DFT results

diamond-cubic Ge [Fd-3m] was studied in r2SCAN, where its Voigt–Reuss–Hill shear modulus equals 55.12 GPa, its Hill Young's modulus E_H equals 132.1 GPa, its elastic tensor component C11 equals 127.5 GPa, its elastic tensor component C12 equals 45.79 GPa and its elastic tensor component C44 equals 67.35 GPa. As measured, Ge (Fd-3m) has a shear modulus of 52 GPa (300 K), a Young's modulus of 141 GPa (orientation average), a C11 of 129 GPa (cubic, single crystal, 298 K), a C12 of 48 GPa (single crystal, 300 K) and a C44 of 68.16 GPa.
Within optB88-vdW, CdI2-type hafnium(IV) selenide is found to have a Voigt–Reuss–Hill shear modulus of 22.83 GPa, a Hill Young's modulus E_H of 56.24 GPa, an elastic tensor component C11 of 119.7 GPa, an elastic tensor component C12 of 24.88 GPa and an elastic tensor component C13 of 9.90 GPa.
nickel (Ni) was studied in ADP (force field), where its Voigt–Reuss–Hill shear modulus equals 85.37 GPa, its Hill Young's modulus E_H equals 221.3 GPa, its elastic tensor component C11 equals 242.1 GPa, its elastic tensor component C12 equals 150.7 GPa, its elastic tensor component C44 equals 129.5 GPa and its Poisson's ratio from the Hill-averaged bulk and shear moduli equals 0.296. In experiments on Ni (Fm-3m), the shear modulus is 79.3 GPa (polycrystal), the Young's modulus is 206 GPa (293 K), the C11 is 245 GPa (single crystal, 300 K), the C12 is 150 GPa (fcc, single crystal), the C44 is 124.7 GPa (cubic, single crystal, 298 K) and the Poisson's ratio is 0.31 (fcc).
Within GFN1-xTB (tight binding), cubic In2PAs [F-43m] is found to have a Voigt–Reuss–Hill shear modulus of 19.04 GPa, a Hill Young's modulus E_H of 51.63 GPa, a highest phonon frequency at q = 0 for the cell used in the calculation of 326.5 cm⁻¹, a total energy with respect to the R3m-ordered phase of 0.040 meV per atom, a Poisson's ratio from the Hill-averaged bulk and shear moduli of 0.356 and a Vickers hardness H_V from an empirical formula of 2.875 GPa.
rhombohedral MgCd4O5 [R3m] was studied in MACE-MPA-0 (machine-learned potential), where its Voigt–Reuss–Hill shear modulus equals 20.73 GPa, its Hill Young's modulus E_H equals 57.83 GPa, its elastic tensor component C11 equals 120.4 GPa, its elastic tensor component C12 equals 67.93 GPa, its elastic tensor component C13 equals 73.62 GPa and its elastic tensor component C33 equals 165.7 GPa.
tetragonal Sr2MnSnO6 [P4/mmm] was studied in CHGNet 0.3.0 (machine-learned potential) (remark: not the ground state), where its Voigt–Reuss–Hill shear modulus equals 63.33 GPa, its Hill Young's modulus E_H equals 162.3 GPa, its elastic tensor component C11 equals 213.9 GPa, its elastic tensor component C12 equals 78.77 GPa, its elastic tensor component C13 equals 76.43 GPa and its elastic tensor component C33 equals 224.0 GPa.
Within PET-OMat-S (machine-learned potential), PdCo3Ge4 [Pm] is found to have a Voigt–Reuss–Hill shear modulus of 57.76 GPa, a Hill Young's modulus E_H of 152.9 GPa, a Poisson's ratio from the Hill-averaged bulk and shear moduli of 0.324, a longitudinal sound velocity v_l (polycrystalline) of 5.125 km/s, a polycrystalline transverse sound velocity of 2.615 km/s and an elastic-constant Debye temperature T_D of 361.1 K.
tetragonal GaAlP2 [P-4m2] was studied in PBE, where its Voigt–Reuss–Hill shear modulus equals 49.02 GPa, its Hill Young's modulus E_H equals 122.0 GPa, its elastic tensor component C11 equals 153.9 GPa, its elastic tensor component C12 equals 28.25 GPa and its elastic tensor component C13 equals 56.63 GPa.
Within PET-OMAD-S (machine-learned potential), YAlN2 [R-3m] is found to have a Voigt–Reuss–Hill shear modulus of 94.22 GPa, a Hill Young's modulus E_H of 244.3 GPa, an elastic tensor component C11 of 346.4 GPa, an elastic tensor component C12 of 152.6 GPa, an elastic tensor component C13 of 94.97 GPa and an elastic tensor component C33 of 422.7 GPa.
Within SevenNet-0 (machine-learned potential), rhombohedral NbTaCSi [R3m] is found to have a Voigt–Reuss–Hill shear modulus of 64.38 GPa, a Hill Young's modulus E_H of 174.7 GPa, an elastic tensor component C11 of 272.8 GPa, an elastic tensor component C12 of 142.2 GPa, an elastic tensor component C13 of 180.0 GPa and an elastic tensor component C33 of 292.6 GPa.
Within PBE+D3(BJ), tetragonal GaAl2N3 [I-4m2] is found to have a Voigt–Reuss–Hill shear modulus of 114.9 GPa, a Hill Young's modulus E_H of 287.1 GPa, an elastic tensor component C11 of 379.6 GPa, an elastic tensor component C12 of 47.14 GPa and an elastic tensor component C13 of 148.0 GPa.
rhombohedral YLaAl2O6 [R3] was studied in MACE-MPA-0 (machine-learned potential), where its Voigt–Reuss–Hill shear modulus equals 65.50 GPa, its Hill Young's modulus E_H equals 171.9 GPa, its elastic tensor component C11 equals 284.0 GPa, its elastic tensor component C12 equals 104.6 GPa, its elastic tensor component C13 equals 83.05 GPa and its elastic tensor component C33 equals 266.5 GPa.